monoclinic Ta4Ti4Ba3O21 in C2/c, monoclinic by r2SCAN+SOC => valence spin splitting 0.00 meV, valence spin splitting coefficient α 0.00 eV Å, conduction spin splitting 0.00 meV, conduction spin splitting coefficient α 0.00 eV Å
CaGeP2 in C2/c by r2SCAN => hole mass (along b) 1.2 m_e, hole mass (at 5° from the normal to the bc plane) 1.7 m_e, hole mass (at 5° from c) 2.6 m_e
BaGaSbS4 in P21/m by r2SCAN+rVV10 => energy above hull 82 meV/atom, cohesive energy 4.04 eV/atom, density 4.04 g/cm³, formation energy with spin-orbit coupling -1.126 eV/atom
La3RuAl3Sn2 in P-62m by r2SCAN => states at the Fermi level per eV per atom of its element (La 5d) 0.61, states at the Fermi level per eV per atom of its element (La 4f) 0.040, states at the Fermi level per eV per atom of its element (Ru 4d) 0.53, states at the Fermi level per eV per atom of its element (Al 3p) 0.26, states at the Fermi level per eV per atom of its element (Sn 5s) 0.007, states at the Fermi level per eV per atom of its element (Sn 5p) 0.13
monoclinic ZnF2·2H2O in C2/m, monoclinic by r2SCAN+rVV10 => mean Bader charge (Zn) 1.50 e, mean Bader charge (O) -1.27 e, mean Bader charge (H) 0.65 e, mean Bader charge (F) -0.79 e
V2O3(OH)2 in C2/m by r2SCAN+U+rVV10 shifted to the HSE06 gap => computed onset above band gap 0.34 eV, onset of direct absorption at 10 per μm 2.77 eV, direct absorption at 589 nm 0.00 per μm, efficiency of an ideal solar cell 0.5 μm thick by direct absorption 8.4 %
monoclinic Pu2YCs3Se6 in C2/m, monoclinic by r2SCAN+rVV10 shifted to the HSE06 gap => computed onset above band gap 0.21 eV, onset of direct absorption at 10 per μm 3.57 eV, direct absorption at 589 nm 0.00 per μm, efficiency of an ideal solar cell 0.5 μm thick by direct absorption 9.7 %
Zr6IrPd in I4/mmm by r2SCAN => nearest neighbours (Zr–Ir) 2.86 Å, nearest neighbours (Zr–Pd) 2.86 Å, nearest neighbours (Zr–Zr) 3.13 Å
hexagonal PtLa6Te2 in P-62m, hexagonal by r2SCAN+rVV10 => field gradient Vzz (Te) -6.37 ×10²¹ V/m², field gradient's asymmetry (Te) 0.02
tetragonal Ru4TaTi5 in P4/mmm, tetragonal by r2SCAN => interband ε2 (3 eV) 26, interband ε2 (5 eV) 13
monoclinic AlAgBa in P21/c, monoclinic by r2SCAN => formation energy -0.26 eV/atom
orthorhombic Pt2CaBa2 in Immm, orthorhombic by r2SCAN => plasma frequency 3.27 eV, rms Fermi velocity 5.16 ×10⁵ m/s, resistivity times mean free path 24.7 ×10⁻¹⁶ Ω m², lowest plasma frequency 2.73 eV, highest plasma frequency 3.69 eV, resistivity times mean free path along best axis 19.8 ×10⁻¹⁶ Ω m²
Cs2Pm2PaSe6 in C2/m by r2SCAN+rVV10 (remark: 4f levels left out) => energy above hull 0.0 meV/atom, density 5.26 g/cm³, net moment without 4f moments 1 μB per formula unit, formation energy with spin-orbit coupling -1.918 eV/atom
Ca2Zn3Ga4Al in P-4m2 by r2SCAN => absorption of a small sphere in water (400 to 700 nm) 11 μm²/μm³, absorption of a small sphere in water (700 to 1350 nm) 5.9 μm²/μm³
monoclinic IrBa3LiO6 in C2/c, monoclinic by r2SCAN => distance to the next valence band of its spin 0.00 eV
triclinic GeVSe3 in P-1, triclinic by r2SCAN+rVV10 => electron mass within layers 17 m_e, electron density of states mass 7.6 m_e, effective density of conduction states at 300 K 5.3e+20 per cm³, distance to the next conduction band of its spin 0.07 eV, hole mass 7.1 m_e, hole mass within layers 5.2 m_e